First-principles data

We ran mBJ on AsO<sub>8</sub>PSc<sub>2</sub> [I-4m2] and found that its electron effective mass m* is 0.91 m0. When In<sub>9</sub>La<sub>2</sub>Sc [P-3m1] (+3% isotropic strain within the (0001) plane) is calculated with WC, the N(E) within ~0.4 eV of E<sub>F</sub> is 0.507 states/eV per atom.